When a shorted capacitor of polar (Pca21) Hf0.5Zr0.5O2 (001) between Mo(110) electrodes (8 cation planes thick, ordered alloy, bcc Mo strained to fit the film, abrupt single-domain model, polarization counted from cubic fluorite, polarized from bottom to top, with one O vacancy between cation planes 6 and 7 from the bottom, on a site that is threefold in the bulk, one per 79 Å², neutral cell) is calculated with PBEsol with a finer k-mesh on r2SCAN+rVV10 geometries (remark: not checked against measurements), the uncorrected E_form per vacancy with μ set by O₂ at 0 K is 6.35 eV.

When a surface Zn atom (bonded to 3 O, and to O of the adsorbate; 1.7 Å below the adsorbate-free surface's top heavy atom) beside intact adsorbed RuO4 on clean a-InGaZnO₄ slab (θ = 0.86 nm⁻²) is calculated with HSE06 ΔSCF on r2SCAN+rVV10 geometries (remark: its lab check passed, but had no case like this; one small patch, and a learned potential made the glass; its calibration, in a metal, may not carry over), the Zn 2p3/2 binding energy (referenced to the vacuum level of the adsorbate-free surface, calibrated to one measured line) is 1027.93 eV.